First-principles data

According to r²SCAN+rVV10, antipolar Pbca-HfO2 with 12.5% of the host cations replaced by carbon (zero stress, one Hf28C4O64 special quasirandom structure (SQS)) has a mean Bader charge of C of 2.36 e, a mean Bader charge of Hf of 2.72 e and a mean Bader charge of O of -1.34 e.